DFT results

[HSE06 hybrid DFT] baddeleyite-type HfO2, Si-for-Hf substitution (SiHf), total magnetization (μB): 0 for q = 0, 1 for q = -1, metastable minimum for q = 0 (remark: from an extrapolated curve; such values missed their lab check): lattice relaxation energy in charge state -1, starting from the relaxed structure of charge state 0 = 2.21 eV